Simulation summary

Formula, Symmetry, Case, Theory, Remark, Result
"PH3 adsorbed on bare Si(100), with buckled dimers (p(2×2))", -, "coverage 0.85 per nm², intact", r²SCAN+rVV10, -, "q_ads (Bader, net) -0.01 e; adsorption-induced change in vacuum level, ΔE_vac -0.76 eV"
the gas-phase dissociative electron attachment e⁻ + B(OH)3 → B(OH)2⁻ + OH, -, -, PBE0-D3(BJ)//ωB97X-D3(BJ), not checked against measurements, 0 K thermochemical threshold energy 5.78 eV
bare Cu(111) slab, -, "tetrakis(ethylmethylamido)hafnium adsorbed on a full inhibitor layer of ethanol (bound by EtOH → C2H5O* + ½ H2; 4.7 per nm²), less one molecule per cell,, 1.48 nm² supercell", transition-state theory on rev-vdW-DF2//r²SCAN+rVV10, not checked against measurements; with estimated vibrations, "lg(k_des/s⁻¹), molecular desorption, T = 150 °C 12.0"
"Ag-substituted PtSi(011) (Si-terminated, one Si → Ag, site depth 3.1 Å)", -, unit cell with b < a < c, rev-vdW-DF2, this method missed its lab check on pure metals, "substitutional formation energy E_form (Ag supplied by solid silver, Si removed to solid silicon) 1.35 eV; segregation energy ΔE_seg referenced to a like site 5.1 Å beneath the surface (negative values favour this site) 0.17 eV"
"a free-standing (110) film of 8 cation layers cut from cubic (fluorite, Fm-3m) CeO2", -, bare, r²SCAN on r²SCAN+rVV10 geometries, not checked against measurements, "γ_surf (mean of both faces) 1.22 J m-2; energy relative to the bulk cubic (fluorite, Fm-3m) phase 395.5 meV per cation; magnitude of the vacuum-level step across the film 0.00 eV"
underdense amorphous InGaZnO4 of density 4.75 g/cm³, -, "In atom (neighbours O at 2.05, 2.06, 2.19, 2.25 and 2.31 Å; nearest metal In at 3.20 Å; 2.76 Å from the defect) at interstitial H (charge +1; as a hydroxyl; nearest metals In at 2.8 Å, In at 2.8 Å, Ga at 2.8 Å, In at 2.9 Å and Ga at 2.9 Å)", r²SCAN ΔSCF, "not checked against measurements; a learned potential made the glass; without the cell's charged background, about 0.2 eV higher per unit of positive charge", ΔE_B(In 3d) with respect to the pristine-film In average 0.60 eV
orthorhombic LuRuB2, "Pnma, No. 62", r2SCAN-optimized geometry with lattice parameters b < a < c, LAK + Boltzmann transport with a constant mean free path, the same calculation in r2SCAN missed its lab check, ordinary Hall coefficient for B ∥ a and ω_cτ ≪ 1 at 295 K (R_H < 0 for electrons) 4.29 ×10⁻¹⁰ m³/C; low-field ordinary Hall constant at 295 K for a field applied along the b direction (positive if hole-like) 6.23 ×10⁻¹⁰ m³/C; low-field ordinary Hall coefficient R_H at 295 K for B ∥ c 2.97 ×10⁻¹⁰ m³/C; directional mean of the ordinary Hall coefficient for ω_cτ ≪ 1 at 295 K (R_H < 0 for electrons) 4.50 ×10⁻¹⁰ m³/C
Ir(111) (clean surface), -, "C atom (bonded to 3 H and Al) of intact adsorbed AlMe2(OiPr), coverage 0.98 × 10¹⁴ cm⁻²", r²SCAN ΔSCF on r²SCAN+rVV10 geometries, "its lab check passed, but had no case like this; partly dissociated, with a bond stretched by over 18%", binding energy E_b of the carbon 1s level with respect to the Fermi energy after calibration to one experimental line 283.07 eV
"clean In2O3(111), bixbyite (D5_3) structure", -, "ligand transfer O* + TiF4 → O-TiF3* + F*, which hands F to a top In atom (originally bonded to 5 O), 1.78 nm² surface cell", HSE06-D3(BJ)//r²SCAN+rVV10, not checked against measurements, binding energy of the reactant on the surface before reaction (negative if bound) -1.92 eV
wurtzite zinc(II) oxide, -, "Co substituting for Zn, charge 0, spin 3/2, about C3v symmetry, nucleus: Zn with 4 O at 1.97 to 1.98 Å, 3.21 Å from the atom with the most spin, mean of 3 alike", DFT-HSE06, -, ⁶⁷Zn quadrupolar coupling constant C_Q 2.06 MHz; EFG asymmetry (V_xx − V_yy)/V_zz 0.10; N↑ − N↓ in the atom's Voronoi cell 0.002 electrons; atomic d spin population ρ_d (PAW sphere) 0.001 electrons
SiO2(0001) (α-quartz) with a surface hydroxyl density of 9.7 nm⁻² in the form of geminal silanols, -, "etch step (*O)2Si(OH)2 + HBr(g) → (*O)2SiBr(OH) + H2O(g) (HBr replacing OH), 1.44 nm² surface cell", r²SCAN+rVV10, -, Bader atomic charge of the reacting silicon atom in the transition-state structure 3.21 e; Bader atomic charge of the reacting oxygen atom in the transition-state structure -1.22 e; Bader atomic charge of the reacting bromine atom in the transition-state structure -0.70 e; Bader atomic charge of the reacting hydrogen atom in the transition-state structure 0.59 e
MoO2Br2(a) → MoOBr2(a) + O(a) on the Mo(110) surface with a preadsorbed oxygen density of 8.0 atoms/nm², -, surface cell area 1.12 nm², rev-vdW-DF2, "this method missed its lab check on clean surfaces' barriers; the layer rearranges into a higher form than its reference, and a lower one may exist; it may split as it lands; the barrier may be far too high, as the path may not begin at the reactant's lowest pose; the saddle has no imaginary mode on a rigid slab", barrier height from the adsorbed reactant to the transition state 0.50 eV
freestanding (110)-oriented tetragonal HfO2 (P42/nmc) thin film with a thickness of 4 cation layers, -, "planes indexed in a 3.6 Å × 3.6 Å × 5.2 Å cell, no surface passivation, after symmetry-constrained in-plane cell relaxation, using pre-relaxation areas", r²SCAN+rVV10, not checked against measurements; keeps its phase only while its symmetry is held, "mean cation–anion bond length in cation layer 1 (numbered from the surface, average of the two faces) 2.062 Å; mean cation–anion bond length in cation layer 2 (numbered from the surface, average of the two faces) 2.133 Å"
amorphous In-Zn oxide (In:Zn = 5:1), -, O atom (of those within 4 Å) whose 1s level changes most at interstitial H (charge -1), r²SCAN ΔSCF, "not checked against measurements; a learned potential made the glass; without the cell's charged background, about 0.2 eV higher per unit of positive charge; some sites include a lasting rearrangement of the glass; most sites probably have a lower form", "O 1s BE shift vs. the defect-free film's O mean (average of 8 sites) -0.24 eV; XPS binding-energy shift of O 1s from the oxygen average in the defect-free film (lowest value among 8 sites) -0.63 eV; O 1s core-level shift (CLS) from the mean O 1s BE of the defect-free film, maximum across 8 sites 0.15 eV; mean shift in O 1s core-electron binding energy (ΔCEBE) across the 3 sites whose first coordination shell is 3 In, measured from the O average in the defect-free film -0.47 eV; site-averaged oxygen 1s core-electron binding energy shift (ΔCEBE) for the 3 sites bonded to 3 indium and 1 zinc atoms, relative to the oxygen mean in the defect-free film -0.20 eV"
gaseous LaCl3(C2H4), -, name: trichloro(ethylene)lanthanum, binary-encounter-Bethe (BEB) theory on Hartree-Fock orbitals with an ωB97M-V threshold, not checked against measurements; Hartree-Fock's electronic state may differ from DFT's, maximum total ionisation cross section by electron impact 19.0 Å²; energy of the electron-impact ionisation cross-section maximum 70 eV
appearance of O⁺ from gaseous SbO2Cl under electron impact (co-products: SbOCl + 2 e⁻), -, -, PBE0-D3(BJ)//ωB97X-D3(BJ), not checked against measurements, 0 K thermochemical threshold energy 15.92 eV
bare Ru(0001) slab, -, "reaction Ru(EtCp)2 → C14H17Ru* + H* (by C-H scission; Ru(EtCp)2 = bis(ethylcyclopentadienyl)ruthenium) at a full inhibitor layer of acetylacetone (enol) (bound by Hacac → C5H7O2* + ½ H2; 2.5 per nm²), A = 1.57 nm², P = 10 Pa", transition-state theory on optB88-vdW//r²SCAN+rVV10, "not checked against measurements; assumes that the H is carried off; from a constrained structure, not a true saddle; the inhibitors move aside, over an unknown barrier; with estimated vibrations", "common logarithm of the net per-site reaction rate in s⁻¹ at 150 °C, competition from other reactions ignored 1.4; common logarithm of the net per-site reaction rate in s⁻¹ at 250 °C, competition from other reactions ignored 0.8; common logarithm of the net per-site reaction rate in s⁻¹ at 350 °C, competition from other reactions ignored 0.5"
"hydroxylated MgO(111), with 13.1 bridging OH per nm²", -, "band of the symmetric C-H stretch of CH3 bonded to Si (3 modes per cell) at the reacting site after the step O-H* + SiMe3(NMe2) → O-SiMe3* + HNMe2, cell area 0.9 nm²", DFT-PBEsol, "not checked against measurements; the product may have lower forms; rough, from few k-points", per-cell infrared absorption intensity summed over x and y in the surface plane 55 km/mol
gaseous NbMeF4, -, -, PBE0-D3(BJ), -, "dipole moment μ 1.53 D; highest occupied molecular orbital eigenvalue, ε_HOMO -9.32 eV; theoretical E_LUMO − E_HOMO 6.36 eV; zero-point vibrational energy (ZPVE) 116.2 kJ mol⁻¹; standard molar entropy at 298 K 379 J/(mol K); strongest infrared absorption peak, harmonic wavenumber 744 cm⁻¹"
reaction Ti(N(CH3)2)(NH2)(Cp)* → Ti(NH2)(Cp)* + N(CH3)2* on N/Ti-terminated TiN(100), -, -, harmonic transition-state theory on rev-vdW-DF2, this method missed its lab check on barriers, "log10(k_f/s⁻¹) at 200 °C -3.0; log10(k_f/s⁻¹) at 300 °C -0.2; log10(k_f/s⁻¹) at 400 °C 1.8; common logarithm of the rate constant of the back reaction in s⁻¹ per site, at 300 °C and unit coverages 6.7"
gaseous Ga(NCO)3, -, name: tris(isocyanato)gallium, ωB97M-V//ωB97X-D3(BJ), -, cation energy change on optimisation from the neutral molecule's geometry -0.61 eV; energy change of the anion on relaxation from the neutral geometry -1.82 eV
protolytic elimination of HCl from BCl3 + NH3 to form BCl2NH2 in the gas phase, -, -, ωB97M-V//ωB97X-D3(BJ), -, "enthalpy of reaction at 298 K -55.1 kJ mol⁻¹; reaction Gibbs free energy (T = 100 °C, p = 1 bar) -54.7 kJ mol⁻¹; reaction Gibbs free energy (T = 200 °C, p = 1 bar) -54.7 kJ mol⁻¹; reaction Gibbs free energy (T = 300 °C, p = 1 bar) -54.8 kJ mol⁻¹; reaction Gibbs free energy (T = 400 °C, p = 1 bar) -55.1 kJ mol⁻¹"
gas-phase dissociative electron attachment e⁻ + SiH2MeCl → SiH2Me⁻ + Cl, -, -, CCSD(T)//ωB97X-D3(BJ), not checked against measurements, 0 K thermochemical threshold energy 3.65 eV
hexagonal GaN (gallium(III) nitride), "P63mc, No. 186", "Li interstitial at the a+c mixed threading dislocation core, b = 1/3⟨11-23⟩, line direction [0001], slip plane (1-100), lowest-energy core found, one defect every 10.4 Å along the line", HSE06 on r²SCAN geometries, not checked against measurements, "lowest-formation-energy charge state in the dislocation core, E_F at midgap 1 e; stable q (bulk site, E_F − E_V = E_g/2) 1 e; charge transition level ε(+1/-1) at the dislocation core, relative to the bulk VBM 2.11 eV"
diamond (carbon), -, "N at a substitutional site neighboring As at a substitutional site, energetically preferred configuration in each charge state", DFT-r2SCAN, -, (0/+) CTL above the VBM 2.45 eV; pressure coefficient of ε(+1/0) − E_V 0 meV/GPa; pressure coefficient of the energy separation from the (+1/0) level up to the CBM 5 meV/GPa
amorphous InGaZnO_x (In/Ga/Zn molar ratio 1/3/6), -, "Zn atom (bonded to 4 O at 1.92 to 2.03 Å), defect-free, melt-quenched sample 2", LAK on r²SCAN geometries, such values missed their lab check; a learned potential made the glass, C_Q(⁶⁷Zn) -16.7 MHz
amorphous In-Ga-Zn oxide (In:Ga:Zn = 3:1:1), -, "O atom (bonded to 3 In and 1 Zn; 3.10 Å from the defect) at an O vacancy (charge 0; the missing O was bonded to 2 In, 1 Ga and 1 Zn; nearest metals In at 1.4 Å, Ga at 1.7 Å, Zn at 2.5 Å, In at 2.5 Å and In at 3.7 Å)", LAK on r²SCAN geometries, such values missed their lab check; a learned potential made the glass, ¹⁷O NMR quadrupolar coupling parameter C_Q 2.21 MHz
vitreous Al2O3, -, "reaction Al-O + H2 → Al-H + H-O of one molecule with one Al-O bond, for the bond with the lowest-lying transition state identified", r²SCAN on r²SCAN+rVV10 geometries, "barely checked against measurements; a learned potential made the glass; probably about 0.2 eV too low, to judge by coupled cluster on molecules; the search is unsure in glasses with a metal", transition-state energy above the molecule's lowest state beside the bond 0.29 eV
bare Co(0001) slab, -, "reaction Ru(EtCp)(NC4H4) → C11H12NRu* + H* (by C-H scission; Ru(EtCp)(NC4H4) = (ethylcyclopentadienyl)(pyrrolyl)ruthenium), A = 0.84 nm², P = 10 Pa", transition-state theory on rev-vdW-DF2//r²SCAN+rVV10, this method missed its lab check on sticking probabilities; a higher saddle may lie on the way; crowded by its periodic images; the adsorbed molecule has a nearly broken bond; with estimated vibrations, Arrhenius activation energy referenced to the adsorbed state at 250 °C 1.31 eV; log10(k/s⁻¹) from the adsorbed state at 250 °C 1.2
P42/nmc tetragonal ZrO2 containing 3.12% barium and 6.25% niobium on the metal sites, -, "zero external stress, random alloy modelled by one Zr29Nb2BaO64 SQS", DFT-r2SCAN, "not checked against measurements; the tetragonal cell is distorted, and is tetragonal only on average", shortest lattice parameter of the pseudocubic cell 5.113 Å; intermediate pseudocubic lattice constant 5.125 Å; longest pseudocubic lattice parameter 5.267 Å
hexagonal TaSi2 (tantalum disilicide), "P6422, No. 181", "(10-10) surface, outer planes as cut: Si/Si2/Ta/Si2 at depths of 0.0/0.7/1.3/2.0 Å", RPBE//rev-vdW-DF2, not checked against measurements, γ_surf (at mid-range chemical potentials) 1.98 J m-2
"TiO2 (anatase, 8 f.u.) with Zn on 1 of the Ti sites and F on 2 of the O sites", -, "lowest in energy of the arrangements tried, relaxed to σ_ij = 0, P-42m space group, indexed on the ideal anatase cell with a ≤ b", DFT-PBEsol, the same calculation in r2SCAN+rVV10 missed its lab check, soft-mode frequency along the a axis 71 cm⁻¹; soft phonon frequency for polarization along b 71 cm⁻¹; soft-mode frequency ω_s in the c direction 285 cm⁻¹; soft-mode fraction of the ionic dielectric constant along a 0.12; relative contribution of the soft mode to the lattice dielectric constant along b 0.12; soft-mode fraction of the ionic dielectric constant along c 0.31